Simulation summary

Q: What does r2SCAN give for neutral V(Cd) (site 4 of 5) in ordered CdSe₀.₃₇₅Te₀.₆₂₅ (space group #8) (relative to the pure elements, supercell of 32 atoms)?
A: The defect formation energy is 3.1 eV.

Task: estimate the r2SCAN result for Br(Se) (site 2 of 3) in a sheet of NiTa₂Se₆ (1-in-18 replacement).
Answer: lattice constant a 3.436 Å, lattice constant b 18.53 Å, height between the outermost atoms 3.828 Å, mean distance from the doped site to its 3 nearest neighbours 2.626 Å and change in area per atom 0.665 %

Q: What does LDA give for W(Ti) in L12 TiCo₃ (1-in-8 replacement) (remark: doubtful)?
A: The net spin moment of the cell is 0.003 μB.

Q: What does PBEsol give for InAlO3 (space group Pnma)?
A: The energy of formation is -2.3 eV per atom.

Q: What does SevenNet-0 (machine-learned potential) give for neutral Cdᵢ in cadmium stannate (Cd₂SnO₄) (space group #55) (relative to the pure elements, supercell of 28 atoms)?
A: The defect formation energy is 2.9 eV.

Q: What does HSE06 give for As(Ge) (4-fold site) in Y₂Pd₄GaGe₃ (space group #21) (1-in-9 replacement)?
A: The density of states within about 0.4 eV of the Fermi level is 0.394 states/eV per atom.

Task: estimate the HSE06 result for the (100) facet of HfNiSi₃ (space group #65) (thickness t = 7.7 Å).
Answer: theoretical band gap 0.0 eV

Q: What does r2SCAN give for Si(Ge) in Sr₂AlGeAs (space group #2) (1-in-6 replacement)?
A: The substitution energy is 0.5 eV.

Task: estimate the HSE06 result for FeB-type YCu.
Answer: density of states within about 0.4 eV of the Fermi level 0.567 states/eV per atom

Task: estimate the r2SCAN+SOC result for the (0001) facet of Ba₃RuN₃ (space group #176) (thickness t = 10.9 Å).
Answer: ionization potential 2.3 eV

Q: What does LDA give for MgCuAgGeO₄ (space group #82)?
A: The energy of formation is -1.6 eV per atom.

Q: What does PBEsol give for the (001) facet of La₈PdSn₂ (space group #12) (thickness t = 19.3 Å)?
A: The density of states within about 0.2 eV of the Fermi level is 1.109 states/eV per atom.